Calculated properties

crystal; space group; case; measured; functional; computed smallest direct gap [eV]
CsPbF3; R3c; -; -; DFT-PBE; 3.245
trigonal S2 Se1 Zn3; P3m1; +1.2% (0001) biaxial strain; -; HSE06@PBE; 2.538
gallium(III) nitride (GaN); -; at a pressure of 4 GPa; GaN (hexagonal, P63mc) at ambient pressure: band gap 3.4 eV; HSE06@PBE; 3.375
Hf2TeSeS2; -; sheet, +0.5% biaxial strain in its plane; -; DFT (r2SCAN); 1.090